| crystal | symmetry | system | method | result |
|---|---|---|---|---|
| rhombohedral Mg4 Mn1 N8 Ta3 | #166 | neutral Mg-on-Ta antisite, supercell of 32 atoms | r2SCAN | mean density of states in a window of roughly ±0.4 eV centred on E_F 0.179 states/eV per atom; spin polarization near the Fermi level 40.20 %; net μ_spin per cell 7.776 μB; largest local magnetic moment (spin contribution) 3.915 μB |
| orthorhombic Ge2 Rh6 Sn1 Ti3 | #71 | - | r2SCAN | mean density of states in a window of roughly ±0.4 eV centred on E_F 0.488 states/eV per atom; Hill-averaged shear modulus G_H 75.68 GPa; polycrystalline Young's modulus (Hill) 203.0 GPa; excess enthalpy over a mechanical mixture of I4/mmm TiRh2Sn and I4/mmm TiRh2Ge 4.957 meV per atom; Poisson's ratio (Hill) 0.341; longitudinal wave velocity of the polycrystalline aggregate 5.680 km/s |